Computed values

We ran r2SCAN+rVV10 on anatase TiO2 with 1 Bi for Ti and 1 F for O in 16 formula units (lowest arrangement found, stress-free, space group P1) (remark: not checked against measurements; functionals give different space groups) and found that its average bond length at the Ti sites is 1.942 Å, its shortest Ti–ligand distance is 1.819 Å, its effective co-ordination number of titanium is 5.8, its maximum Ti displacement from the ideal position is 0.24 Å, its average bond length at the Bi sites is 2.261 Å and its shortest Bi–ligand distance is 2.170 Å.
We ran r2SCAN+rVV10 on rutile TiO2 with 2 Y for Ti and 1 Mo for Ti in 16 formula units (lowest arrangement found, stress-free, space group P1) (remark: not checked against measurements; the rutile cell is partly reconstructed; the rutile cell can't hold a distortion that may lower it) and found that its average bond length at the Ti sites is 1.947 Å, its shortest Ti–ligand distance is 1.816 Å, its effective co-ordination number of titanium is 5.6, its maximum Ti displacement from the ideal position is 0.28 Å, its average bond length at the Y sites is 2.217 Å and its shortest Y–ligand distance is 2.145 Å.